| compound | symmetry | theory | result |
|---|---|---|---|
| Y₂Pt₄GaGe₃ | P4̄m2 | r2SCAN | electronic density of states N(EF) with SO coupling 0.48 per eV per atom |
| Ni₂Au₂In | Imma | r2SCAN | electronic density of states N(EF) with SO coupling 0.48 per eV per atom |
| HfCuAl5 | P4/mmm | r2SCAN | electronic density of states N(EF) with SO coupling 0.45 per eV per atom; cohesive energy with SOC 4.23 eV atom⁻¹ |
| BiRh2O5 | Pnma | r2SCAN | electronic density of states N(EF) with SO coupling 0.34 per eV per atom |
| NaSrPu₂Te₄ | P2/m | r2SCAN+rVV10 | electronic density of states N(EF) with SO coupling 0.68 per eV per atom |
| NdOs₂B₂ | Fddd | r2SCAN | electronic density of states N(EF) with SO coupling 0.35 per eV per atom |
| ZrAuZn | P63/mmc | r2SCAN | electronic density of states N(EF) with SO coupling 0.44 per eV per atom |
| TaRhIrAl | I4̄m2 | r2SCAN | electronic density of states N(EF) with SO coupling 0.19 per eV per atom; cohesive energy with SOC 6.53 eV atom⁻¹ |
| Nb₄W₃Mo₂ | P3̄m1 | r2SCAN | electronic density of states N(EF) with SO coupling 0.52 per eV per atom |
| Pt₂B | P6₃/mmc | r2SCAN | electronic density of states N(EF) with SO coupling 0.61 per eV per atom; cohesive energy with SOC 5.66 eV atom⁻¹ |
| WAl6 | Cmcm | r2SCAN | electronic density of states N(EF) with SO coupling 0.37 per eV per atom; cohesive energy with SOC 4.19 eV atom⁻¹ |
| K3FeTa2O9 | P-3m1 | r2SCAN+U | electronic density of states N(EF) with SO coupling 0.33 per eV per atom |
| Cs₃LiPu₂Br₉ | P3̄m1 | r2SCAN+rVV10 | electronic density of states N(EF) with SO coupling 0.48 per eV per atom |
| TaPd₈Zn₂ | C2/m | r2SCAN | electronic density of states N(EF) with SO coupling 0.54 per eV per atom |
| PaCo₅P₂ | Immm | r2SCAN | electronic density of states N(EF) with SO coupling 0.48 per eV per atom |
| Ti₆SnN | R3̄m | r2SCAN | electronic density of states N(EF) with SO coupling 0.46 per eV per atom |
| MnPt9Cu2 | P4/mmm | r2SCAN | electronic density of states N(EF) with SO coupling 0.84 per eV per atom; cohesive energy with SOC 5.02 eV atom⁻¹ |
| LaRhPtP | P4/nmm | r2SCAN | electronic density of states N(EF) with SO coupling 0.57 per eV per atom; cohesive energy with SOC 5.54 eV atom⁻¹ |
| Pd₂VTe₃ | P2₁/m | r2SCAN+rVV10 | electronic density of states N(EF) with SO coupling 0.56 per eV per atom |
| La3RhPdPtSn3 | P-6 | r2SCAN | electronic density of states N(EF) with SO coupling 0.31 per eV per atom |
| Sn4PTe2Se | P2/m | r2SCAN+rVV10 | electronic density of states N(EF) with SO coupling 0.33 per eV per atom |
| Au4In3Sn3 | P3m1 | r2SCAN | electronic density of states N(EF) with SO coupling 0.33 per eV per atom |
| W₂OsB₂ | Pnnm | r2SCAN | electronic density of states N(EF) with SO coupling 0.48 per eV per atom; cohesive energy with SOC 7.33 eV atom⁻¹ |
| TiVWCo₉ | R3m | r2SCAN | electronic density of states N(EF) with SO coupling 0.88 per eV per atom; cohesive energy with SOC 4.89 eV atom⁻¹ |